crystal	symmetry	case	theory	remark	result	measured
CuAuZr	P-6m2, #187	(11-20) face, thickness t = 6.7 Å	MACE-MPA-0 (machine-learned potential)	-	surface energy per unit area 1.55 J/m2	-
Co4AsSb3	Pmm2, #25	V_Sb^0 center (site 3 of 3), 32-atom cell, chemical potentials of the pure elements	DFT-PBEsol	-	formation enthalpy 3.01 eV	-
MnMg2I6	P-31m, #162	2D sheet, thickness of 2 layers	HISS	-	ionization potential (IP) 7.13 eV	-
C15 Co2Hf	Fd-3m, #227	Fe_Co center, 1/16 substitution	DFT-PBEsol	-	energy of substitution 0.13 eV	-
Ag7Pd5	C2/m, #12	(100) face, thickness t = 6.4 Å	DFT-PBEsol	-	calculated band gap 0.00 eV	-
Sn2ZrS5Se	Cm, #8	-	rVV10	doubtful: the gap is so narrow that the bands may be inverted	directionally averaged hole effective mass (harmonic mean) 0.561 m₀	-
Pb2SrO2Cl2	C2/m, #12	Sr_Pb^0 center, 28 atoms/cell	hybrid DFT (HSE06)	-	calculated maximum gap around the Fermi energy 3.516 eV; calculated energy separation between the highest filled and lowest empty states 3.516 eV	-
Sn2TiZrTe8	Cm, #8	-	mBEEF	doubtful: it includes the strain energy of another functional's geometry	TiSnTe4–ZrSnTe4 mixing energy (Cmc21 endmembers as reference) 1.698 meV/atom	-
CuBiHfS4	Imma	neutral Hf vacancy, 28-atom cell, from the pure elements	PET-OMat-S (machine-learned potential)	-	formation enthalpy 6.96 eV	-
Al3Cu3Ni2	P-62m, #189	(10-10) face, thickness t = 11.2 Å	MACE-MPA-0 (machine-learned potential)	-	surface energy per unit area 1.77 J/m2	-
Ge2STe	P2_1/m, #11	(010) face, thickness t = 10.0 Å	hybrid DFT (HSE06)	-	surface energy per unit area 0.21 J/m2	-
CdPb2S3	Immm, #71	(001) face, thickness t = 18.2 Å	hybrid DFT (HSE06)	-	ionization potential (IP) 4.62 eV	-
Zn4STe3	P-43m	-	hybrid DFT (HSE06)	-	enthalpy of formation -0.65 eV per atom	-
Al3Fe4Ta	P4/mmm, #123	(110) face, thickness t = 6.2 Å	hybrid DFT (HSE06)	doubtful: it includes the strain energy of another functional's geometry	surface energy per unit area 1.58 J/m2	-
ThCrS3	Pnma	(100) surface, 7.1 Å film	DFT-PBEsol	not the ground state	electron affinity χ 3.89 eV	-
Al2CuPd	P4/mmm, #123	V_Pd^0 center, 32 atoms/cell	DFT-PBEsol	-	density of states within about 0.4 eV of the Fermi energy 0.223 states/eV per atom	-
TlPbRbBr6	P312, #149	(11-20) face, thickness t = 11.3 Å	DFT (r2SCAN)	-	ionization potential (IP) 6.95 eV	-
Ni2Cr	I4/mmm, #139	-	BLYP	-	calculated band gap 0.00 eV	-
SnS2	I41/amd	As substituting for S, 1 in 16	DFT (r2SCAN)	doubtful	net spin magnetization integrated over the cell 0.334 μB; highest spin magnetic moment among all atomic sites 0.095 μB	-
PtNaKTe2	Cmc2_1, #36	Sb_Te center (7-fold site), 1/12 substitution	hybrid DFT (HSE06)	-	calculated energy separation between the highest filled and lowest empty states 0.749 eV; net spin magnetization integrated over the cell 1 μB; highest spin magnetic moment among all atomic sites 0.271 μB	-
gamma-MnO2	C2/m	-	r2SCAN+rVV10	not the ground state	calculated band gap 1.18 eV	MnO2 (β, P42/mnm): band gap = 0.26 eV
Cu3Mg2P	P6_3/mmc, #194	-	DFT-PBEsol	-	lowest zone-center optical phonon frequency (negative if imaginary) 97.34 cm^-1	-
Cd3SeTe2	Cm, #8	V_Se^0 center (site 2 of 2), 36 atoms/cell	DFT (r2SCAN)	-	average nearest-neighbor outward relaxation at the defect site -0.248 Å; largest displacement of a host atom 0.810 Å	-
GeSiN2O	Pmm2, #25	P_N center (next to 1 Ge and 2 Si), 1/16 substitution	DFT (r2SCAN)	doubtful: the cell isn't fully relaxed	energy of substitution 2.61 eV	-